Computed values

- monoclinic ZrO2 [P21/c, #14], Sc_Zr-La_Zr, charge -1, spin 1/2, about C1 symmetry, nucleus: Zr with 7 O at 2.03 to 2.35 Å, 3.84 Å from the atom with the most spin: PBEsol on HSE06 geometries (remark: this charge is never the stable one; the isotropic part lacks core polarization) ⁹¹Zr anisotropic hyperfine coupling constant b (A∥ = a + 2b) -2.54 MHz